{"compound": "Hf(10-11) (P63/mmc)/ZrSiO4(100) (I41/amd) interface", "method": "r2SCAN+rVV10", "shortest distance across the interface [Å]": 2.09, "interface dipole barrier [eV]": 0.06}
{"compound": "NiAl(110) (Pm-3m)/PbF2(110) (Fm-3m) interface", "method": "r2SCAN+rVV10", "shortest distance across the interface [Å]": 1.85, "interface dipole barrier [eV]": 1.65}